Computed values

When CrV3(PO4)6 (R3) is calculated with r2SCAN+U shifted to the HSE06 gap, the no(589 nm) is 2.68 and the refractive index nc at 589 nm is 2.52.

We ran r2SCAN+rVV10 shifted to the HSE06 gap on FrHBr2 (C2/c) and found that its index of refraction at 589 nm for light polarized 15° from the c-axis is 1.59, its RI at 589 nm (vibration direction 45° from a) is 1.70 and its refractive index along the b axis at 589 nm is 1.73.

When Sc2OCl3 (C2/m) is calculated with r2SCAN+rVV10 shifted to the HSE06 gap, the index of refraction at 589 nm for light polarized 18° from the c-axis is 1.24, the RI at 589 nm (vibration direction 49° from a) is 3.32 and the refractive index along the b axis at 589 nm is 2.76.

When MgIrTlH6 (P312) is calculated with r2SCAN shifted to the HSE06 gap, the no(589 nm) is 2.26 and the refractive index nc at 589 nm is 2.44.

When Cs2LaPuS4 (P2/m) is calculated with r2SCAN+rVV10 shifted to the HSE06 gap, the n (λ = 589 nm, E nearly ⊥ ab) is 2.14, the RI at 589 nm (vibration direction 4° from a) is 2.30 and the refractive index along the b axis at 589 nm is 2.35.

When NdBi(PO4)2 (I-4m2) is calculated with r2SCAN shifted to the HSE06 gap, the no(589 nm) is 1.85 and the refractive index nc at 589 nm is 1.95.

We ran r2SCAN shifted to the HSE06 gap + spin-orbit coupling on CsAt2F (P4/mmm) and found that its no(589 nm) is 1.84 and its refractive index nc at 589 nm is 3.26.

We ran r2SCAN shifted to the HSE06 gap on Zn3P2S8 (P-3m1) and found that its no(589 nm) is 2.33 and its refractive index nc at 589 nm is 2.56.

We ran r2SCAN+U shifted to the HSE06 gap on MgCo2(PO4)2F2 (P-1) and found that its index of refraction at 589 nm for light polarized 60° from the c-axis is 1.83, its RI at 589 nm (vibration direction 34° from b) is 2.21 and its index of refraction at 589 nm for light polarized 30° from the c-axis is 2.35.

When alpha-calcium metasilicate (C2/c) is calculated with r2SCAN shifted to the HSE06 gap, the principal refractive index at 589 nm (axis close to the bc-plane normal) is 1.63, the refractive index along the b axis at 589 nm is 1.63 and the index of refraction at 589 nm for light polarized 3° from the c-axis is 1.66. In the lab, CaSiO3 (pseudowollastonite (α)) shows a refractive index of 1.61 (at 589 nm, in the basal plane).

When C23H24Cl2CoN5O2P (P1) is calculated with r2SCAN+rVV10 shifted to the HSE06 gap, the index of refraction at 589 nm for light polarized 29° from the c-axis is 1.69, the RI at 589 nm (vibration direction 17° from b) is 1.75 and the RI at 589 nm (vibration direction 27° from a) is 1.80.

We ran r2SCAN shifted to the HSE06 gap on KYBeF6 (P21/m) and found that its RI at 589 nm (vibration direction 54° from a) is 1.44, its index of refraction at 589 nm for light polarized 31° from the c-axis is 1.45 and its refractive index along the b axis at 589 nm is 1.45.

When In2VBr6 (R3) is calculated with r2SCAN+U+rVV10 shifted to the HSE06 gap, the no(589 nm) is 2.10 and the refractive index nc at 589 nm is 2.12.

When Pb2ZnTeO6 (C2/m) is calculated with r2SCAN shifted to the HSE06 gap, the refractive index along the b axis at 589 nm is 2.31, the RI at 589 nm (vibration direction 59° from a) is 2.31 and the index of refraction at 589 nm for light polarized 23° from the c-axis is 2.33.

When InGeTe3 (R-3) is calculated with r2SCAN+rVV10 shifted to the HSE06 gap, the no(589 nm) is 4.51 and the refractive index nc at 589 nm is 3.69.

We ran r2SCAN+rVV10 shifted to the HSE06 gap on ZnBeTe2 (Pna21) and found that its refractive index na at 589 nm is 2.82, its refractive index along the b axis at 589 nm is 2.85 and its refractive index nc at 589 nm is 2.87.

When copper(I) tetrathiomolybdate (P-42m) is calculated with r2SCAN+rVV10 shifted to the HSE06 gap, the no(589 nm) is 3.24 and the refractive index nc at 589 nm is 2.81.

When MnFe3(PO4)4 (Pm) is calculated with r2SCAN+U shifted to the HSE06 gap, the RI at 589 nm (vibration direction 21° from a) is 1.87, the refractive index along the b axis at 589 nm is 1.90 and the index of refraction at 589 nm for light polarized 22° from the c-axis is 1.96.

When Ag5PtCl12 (P-1) is calculated with r2SCAN+rVV10 shifted to the HSE06 gap, the n (λ = 589 nm, E nearly ⊥ ab) is 1.88, the RI at 589 nm (vibration direction 58° from b) is 2.18 and the RI at 589 nm (vibration direction 31° from a) is 2.54.

We ran r2SCAN+rVV10 shifted to the HSE06 gap on Cs2MnTiTe4 (Fddd) and found that its refractive index na at 589 nm is 3.26, its refractive index along the b axis at 589 nm is 2.60 and its refractive index nc at 589 nm is 2.88.

We ran r2SCAN+rVV10 shifted to the HSE06 gap on C14H14N2 (P-1) and found that its RI at 589 nm (vibration direction 36° from a) is 1.72, its RI at 589 nm (vibration direction 50° from b) is 1.75 and its index of refraction at 589 nm for light polarized 40° from the c-axis is 2.16.

We ran r2SCAN+rVV10 shifted to the HSE06 gap on titanium tetrafluoride (P-1) and found that its RI at 589 nm (vibration direction 45° from a) is 1.59, its index of refraction at 589 nm for light polarized 13° from the c-axis is 1.61 and its RI at 589 nm (vibration direction 23° from b) is 1.67.

We ran r2SCAN+rVV10 shifted to the HSE06 gap on BiSbTeSe2 (R3m) and found that its no(589 nm) is 6.45 and its refractive index nc at 589 nm is 5.50.

We ran r2SCAN shifted to the HSE06 gap on tetragonal lanthanum oxyfluoride (P4/nmm) and found that its no(589 nm) is 1.84 and its refractive index nc at 589 nm is 1.79.

We ran r2SCAN+rVV10 shifted to the HSE06 gap on vanadium pentoxide (P1) and found that its RI at 589 nm (vibration direction 27° from a) is 2.02, its RI at 589 nm (vibration direction 25° from b) is 2.37 and its index of refraction at 589 nm for light polarized 67° from the c-axis is 2.53.

When MgSiAsP (I212121) is calculated with r2SCAN shifted to the HSE06 gap, the refractive index na at 589 nm is 3.12, the refractive index along the b axis at 589 nm is 3.12 and the refractive index nc at 589 nm is 3.20.

When CaTi2O5 (Pbam) is calculated with r2SCAN shifted to the HSE06 gap, the refractive index na at 589 nm is 2.09, the refractive index along the b axis at 589 nm is 2.28 and the refractive index nc at 589 nm is 2.18.

We ran r2SCAN shifted to the HSE06 gap on RbTlGeO2S (P-1) and found that its n (λ = 589 nm, E nearly ⊥ ab) is 2.07, its RI at 589 nm (vibration direction 41° from b) is 2.15 and its RI at 589 nm (vibration direction 15° from a) is 2.18.

When TlCoMnCl6 (P1) is calculated with r2SCAN+U+rVV10 shifted to the HSE06 gap, the index of refraction at 589 nm for light polarized 30° from the c-axis is 1.76, the RI at 589 nm (vibration direction 12° from b) is 2.06 and the RI at 589 nm (vibration direction 34° from a) is 2.22.

We ran r2SCAN+rVV10 shifted to the HSE06 gap on InS (Immm) and found that its refractive index na at 589 nm is 2.64, its refractive index along the b axis at 589 nm is 3.01 and its refractive index nc at 589 nm is 3.19.

When aluminum monoselenide (R3m) is calculated with r2SCAN+rVV10 shifted to the HSE06 gap, the no(589 nm) is 2.74 and the refractive index nc at 589 nm is 2.58.

When TlAcOBr2 (P4/nmm) is calculated with r2SCAN+rVV10 shifted to the HSE06 gap, the no(589 nm) is 2.14 and the refractive index nc at 589 nm is 2.00.